DFT results

rhombohedral AgScO2 (01-12)/tetragonal Rb2CaH4 (001) | r2SCAN+rVV10 with HSE06 band edges | ΔEv (AgScO2 relative to Rb2CaH4): -0.08 eV | ΔEc (AgScO2 relative to Rb2CaH4): -0.99 eV
cubic SrN2O6 (100) on top of cubic CdO (100) | r2SCAN+rVV10 | interfacial work of separation: 0.33 J m⁻² | closest atomic contact across the interface: 2.42 Å | interface dipole potential: 0.25 eV